Crystal	Symmetry	Method	Remark	E_form [eV per atom]
Ba2Bi2O2S3	C2/m, no. 12	GGA-PBEsol	-	-1.59
RhPdZnGa	P4mm	r²SCAN+D3(BJ)-ATM	-	-0.64
NbIrCuAl	F-43m	r²SCAN-L	-	-0.51
beta-TaNO	-	r²SCAN	doubtful: two programs disagree under PBEsol	-2.18
NiSn2	I4/mcm, no. 140	optB88-vdW	doubtful: it includes the strain energy of another functional's geometry	-0.09
Ca2Au3Ga	Cm	r²SCAN+SOC	doubtful: it includes the strain energy of another functional's geometry	-0.78
SrMgLa2	Fm-3m	r²SCAN+SOC	-	0.09
Zr3C2N	I4/mmm	HSE	doubtful: it includes the strain energy of another functional's geometry	-1.36
TiNbZn2	P4/mmm	HSE	doubtful: it includes the strain energy of another functional's geometry	-0.15
RbLi2BiBr3Cl3	P1, no. 1	LDA	doubtful: it includes the strain energy of another functional's geometry	-1.61
MgSnO3	Imma, no. 74	GGA-PBEsol	-	-2.04
Mg2YPt2	I4/mmm, no. 139	r²SCAN	-	-0.94
Ti6Al2C	P4/mmm	r²SCAN	-	-0.50
ZrTa2Si2	P4/mbm, no. 127	vdW-DF-cx	doubtful: it includes the strain energy of another functional's geometry	-0.68
Co3PtMn4	Im-3m, no. 229	optB88-vdW	doubtful: it includes the strain energy of another functional's geometry	-0.06
AgScZr2	P4mm, no. 99	LAK	doubtful: it includes the strain energy of another functional's geometry	0.01
MgCdO2	I-42d, no. 122	GGA-PBEsol	-	-1.85
Fe4PdPt3	C222, no. 21	GGA-PBEsol	-	-0.11
HfZr3Hg2	P4mm, no. 99	GGA-PBEsol	-	-0.22
MgZn2As2	P-3m1	GGA-PBEsol	-	-0.31
YLaSi2	Amm2, no. 38	PET-OMat-S (machine-learned potential)	-	-0.76
Ge2BiGaSe5	Cm, no. 8	optB86b-vdW	doubtful: it includes the strain energy of another functional's geometry	-0.27
VPSe	Immm, no. 71	HSE	doubtful	-0.68
Au2SnCuIn2	C2, no. 5	LDA	doubtful: it includes the strain energy of another functional's geometry	-0.04